Simulation summary

| Formula | System | Theory | Remark | Stable charge across the gap of Si [e] |
|---|---|---|---|---|
| regular Si-Si bond site in the near-interface region of Si(001) with a nitrided SiO$_{2}$ dielectric | z = 1.2 Å into Si, with z = 0 at interface 1 | r2SCAN | one site in one model; shallow levels aren't counted | 0.00 |